r²SCAN+rVV10 gives Rb$_{2}$AuI$_{8}$ (C2/m) an ω$_{p}$ of 1.47 eV, an RMS Fermi velocity of 5.18 ×10⁵ m/s, a ρλ of 126 ×10⁻¹⁶ Ω m², a lowest plasma frequency ω$_{p}$ of 0.21 eV, a max. plasma freq. of 2.51 eV and a best-axis ρλ of 43.9 ×10⁻¹⁶ Ω m².
DFT (r2SCAN) gives Pt$_{2}$Ag$_{8}$Au (C2/m) an ω$_{p}$ of 5.99 eV, an RMS Fermi velocity of 8.69 ×10⁵ m/s, a ρλ of 12.7 ×10⁻¹⁶ Ω m², a lowest plasma frequency ω$_{p}$ of 5.87 eV, a max. plasma freq. of 6.05 eV and a best-axis ρλ of 12.1 ×10⁻¹⁶ Ω m².
DFT (r2SCAN) gives V$_{2}$Ru$_{5}$SiB$_{2}$ (P4/mbm) an ω$_{p}$ of 2.94 eV, an RMS Fermi velocity of 3.51 ×10⁵ m/s, a ρλ of 22.2 ×10⁻¹⁶ Ω m², a lowest plasma frequency ω$_{p}$ of 1.84 eV, a max. plasma freq. of 4.38 eV and a best-axis ρλ of 10.1 ×10⁻¹⁶ Ω m².
r²SCAN+rVV10 gives PuI2 (P63mc) an ω$_{p}$ of 0.81 eV, an RMS Fermi velocity of 1.27 ×10⁵ m/s, a ρλ of 109 ×10⁻¹⁶ Ω m², a lowest plasma frequency ω$_{p}$ of 0.14 eV, a max. plasma freq. of 0.99 eV and a best-axis ρλ of 74.0 ×10⁻¹⁶ Ω m².
DFT (r2SCAN) gives Pt5Cu2Si (Pbam) an ω$_{p}$ of 3.90 eV, an RMS Fermi velocity of 3.85 ×10⁵ m/s, a ρλ of 14.2 ×10⁻¹⁶ Ω m², a lowest plasma frequency ω$_{p}$ of 3.59 eV, a max. plasma freq. of 4.18 eV and a best-axis ρλ of 13.3 ×10⁻¹⁶ Ω m².
r²SCAN+rVV10 gives BaMgAs$_{2}$ (I4/mmm) an ω$_{p}$ of 3.57 eV, an RMS Fermi velocity of 7.15 ×10⁵ m/s, a ρλ of 45.1 ×10⁻¹⁶ Ω m², a max. plasma freq. of 4.37 eV and a best-axis ρλ of 30.3 ×10⁻¹⁶ Ω m².
DFT (r2SCAN) gives Y$_{3}$Ru$_{2}$Ga$_{4}$ (C2/m) an ω$_{p}$ of 2.58 eV, an RMS Fermi velocity of 3.51 ×10⁵ m/s, a ρλ of 28.3 ×10⁻¹⁶ Ω m², a lowest plasma frequency ω$_{p}$ of 1.93 eV, a max. plasma freq. of 3.35 eV and a best-axis ρλ of 19.5 ×10⁻¹⁶ Ω m².
DFT (r2SCAN) predicts that trigonal BaSi2 (P-3m1) has an ω$_{p}$ of 3.46 eV, an RMS Fermi velocity of 6.47 ×10⁵ m/s, a ρλ of 27.8 ×10⁻¹⁶ Ω m², a lowest plasma frequency ω$_{p}$ of 2.94 eV, a max. plasma freq. of 3.69 eV and a best-axis ρλ of 25.4 ×10⁻¹⁶ Ω m².
DFT (r2SCAN) gives Y$_{2}$Al$_{2}$Ge (Cmcm) an ω$_{p}$ of 3.20 eV, an RMS Fermi velocity of 4.14 ×10⁵ m/s, a ρλ of 21.4 ×10⁻¹⁶ Ω m², a lowest plasma frequency ω$_{p}$ of 2.03 eV, a max. plasma freq. of 4.45 eV and a best-axis ρλ of 11.6 ×10⁻¹⁶ Ω m².
DFT (r2SCAN) gives Pd$_{2}$Au$_{5}$Ga (Pbam) an ω$_{p}$ of 5.07 eV, an RMS Fermi velocity of 7.96 ×10⁵ m/s, a ρλ of 16.6 ×10⁻¹⁶ Ω m², a lowest plasma frequency ω$_{p}$ of 4.52 eV, a max. plasma freq. of 5.79 eV and a best-axis ρλ of 13.1 ×10⁻¹⁶ Ω m².
r²SCAN+rVV10 predicts that Cs$_{5}$Au$_{2}$HCl (Cmcm) has an ω$_{p}$ of 1.44 eV, an RMS Fermi velocity of 2.67 ×10⁵ m/s, a ρλ of 67.4 ×10⁻¹⁶ Ω m², a lowest plasma frequency ω$_{p}$ of 0.68 eV, a max. plasma freq. of 1.82 eV and a best-axis ρλ of 44.6 ×10⁻¹⁶ Ω m².
r²SCAN+rVV10 gives BaPd$_{2}$GeSe$_{4}$ (I$\bar{4}$2m) an ω$_{p}$ of 1.87 eV, an RMS Fermi velocity of 4.02 ×10⁵ m/s, a ρλ of 58.3 ×10⁻¹⁶ Ω m², a lowest plasma frequency ω$_{p}$ of 1.65 eV, a max. plasma freq. of 1.97 eV and a best-axis ρλ of 54.1 ×10⁻¹⁶ Ω m².
DFT (r2SCAN) predicts that Rh$_{3}$AuB (R$\bar{3}$m) has an ω$_{p}$ of 4.99 eV, an RMS Fermi velocity of 4.19 ×10⁵ m/s, a ρλ of 9.13 ×10⁻¹⁶ Ω m², a lowest plasma frequency ω$_{p}$ of 3.08 eV, a max. plasma freq. of 5.71 eV and a best-axis ρλ of 7.18 ×10⁻¹⁶ Ω m².
DFT (r2SCAN) predicts that Mg$_{5}$RhPd$_{6}$ (Immm) has an ω$_{p}$ of 3.89 eV, an RMS Fermi velocity of 4.97 ×10⁵ m/s, a ρλ of 17.9 ×10⁻¹⁶ Ω m², a lowest plasma frequency ω$_{p}$ of 3.46 eV, a max. plasma freq. of 4.49 eV and a best-axis ρλ of 13.5 ×10⁻¹⁶ Ω m².
DFT (r2SCAN) gives YZr2 (Cmcm) an ω$_{p}$ of 2.85 eV, an RMS Fermi velocity of 3.00 ×10⁵ m/s, a ρλ of 19.6 ×10⁻¹⁶ Ω m², a lowest plasma frequency ω$_{p}$ of 2.47 eV, a max. plasma freq. of 3.46 eV and a best-axis ρλ of 13.6 ×10⁻¹⁶ Ω m².
DFT (r2SCAN) predicts that Ti$_{6}$Ni$_{5}$Pd (C2/m) has an ω$_{p}$ of 3.01 eV, an RMS Fermi velocity of 2.61 ×10⁵ m/s, a ρλ of 15.2 ×10⁻¹⁶ Ω m², a lowest plasma frequency ω$_{p}$ of 1.98 eV, a max. plasma freq. of 3.98 eV and a best-axis ρλ of 9.23 ×10⁻¹⁶ Ω m².
DFT (r2SCAN) gives LaRhGe (P2$_{1}$/c) an ω$_{p}$ of 2.68 eV, an RMS Fermi velocity of 2.83 ×10⁵ m/s, a ρλ of 21.2 ×10⁻¹⁶ Ω m², a lowest plasma frequency ω$_{p}$ of 2.23 eV, a max. plasma freq. of 3.14 eV and a best-axis ρλ of 15.3 ×10⁻¹⁶ Ω m².
DFT (r2SCAN) predicts that Ba$_{2}$Zn$_{3}$Sn (Fmmm) has an ω$_{p}$ of 2.37 eV, an RMS Fermi velocity of 3.80 ×10⁵ m/s, a ρλ of 40.6 ×10⁻¹⁶ Ω m², a lowest plasma frequency ω$_{p}$ of 1.68 eV, a max. plasma freq. of 2.68 eV and a best-axis ρλ of 33.1 ×10⁻¹⁶ Ω m².
DFT (r2SCAN) predicts that ZrVAg (P4/nmm) has an ω$_{p}$ of 3.04 eV, an RMS Fermi velocity of 2.72 ×10⁵ m/s, a ρλ of 16.8 ×10⁻¹⁶ Ω m², a lowest plasma frequency ω$_{p}$ of 2.07 eV, a max. plasma freq. of 3.42 eV and a best-axis ρλ of 13.5 ×10⁻¹⁶ Ω m².
DFT (r2SCAN) predicts that Ta$_{2}$CrMn (Fm$\bar{3}$m) has an ω$_{p}$ of 5.29 eV, an RMS Fermi velocity of 5.02 ×10⁵ m/s, a ρλ of 10.2 ×10⁻¹⁶ Ω m² and a degree of spin polarization of the current of -53 %.
DFT (r2SCAN) predicts that Y$_{6}$Au$_{2}$Al (Immm) has an ω$_{p}$ of 1.64 eV, an RMS Fermi velocity of 1.71 ×10⁵ m/s, a ρλ of 33.7 ×10⁻¹⁶ Ω m², a lowest plasma frequency ω$_{p}$ of 1.61 eV, a max. plasma freq. of 1.68 eV and a best-axis ρλ of 32.7 ×10⁻¹⁶ Ω m².
DFT (r2SCAN) predicts that Sc2IrAuGa4 (Amm2) has an ω$_{p}$ of 3.89 eV, an RMS Fermi velocity of 5.24 ×10⁵ m/s, a ρλ of 18.2 ×10⁻¹⁶ Ω m², a lowest plasma frequency ω$_{p}$ of 3.02 eV, a max. plasma freq. of 4.82 eV and a best-axis ρλ of 12.2 ×10⁻¹⁶ Ω m².
DFT (r2SCAN) predicts that Sr2PtCu2 (Immm) has an ω$_{p}$ of 4.19 eV, an RMS Fermi velocity of 5.62 ×10⁵ m/s, a ρλ of 16.8 ×10⁻¹⁶ Ω m², a lowest plasma frequency ω$_{p}$ of 2.98 eV, a max. plasma freq. of 5.01 eV and a best-axis ρλ of 12.3 ×10⁻¹⁶ Ω m².
DFT (r2SCAN) gives Fe$_{2}$Pd$_{3}$Pt (Cmcm) an ω$_{p}$ of 5.32 eV, an RMS Fermi velocity of 5.65 ×10⁵ m/s, a ρλ of 12.0 ×10⁻¹⁶ Ω m², a lowest plasma frequency ω$_{p}$ of 4.59 eV, a max. plasma freq. of 6.37 eV and a best-axis ρλ of 7.64 ×10⁻¹⁶ Ω m².